orthorhombic BaCa2ZnSe4 (Cmcm) | r²SCAN | r2SCAN gap without SOC 2.14 eV